DFT results

| Formula | Space group | System | Functional | Remark | Result |
|---|---|---|---|---|---|
| Y2TiMoO8 | I-4 | - | GGA-PBEsol | doubtful: the cell is unstable against strain in DFT | elastic constant C11 246.0 GPa; elastic constant C12 129.5 GPa; elastic constant C13 84.54 GPa; elastic constant C33 216.9 GPa; elastic constant C44 29.29 GPa |
| TaNbW2Mo8 | P-1 | -1.2% biaxial strain in the (100) plane | r²SCAN | - | density of states within about 0.4 eV of the Fermi level 0.475 states/eV per atom; energy relative to the unstrained cell 6.401 meV/atom; mean in-plane stress, positive in tension -5.462 GPa |
| HfS4Ti | Imma | - | LDA | doubtful: it includes the strain energy of another functional's geometry | formation energy -1.63 eV per atom |
| SSeZn2 | Cm | - | PET-OMat-S (machine-learned potential) | - | formation energy -0.75 eV per atom |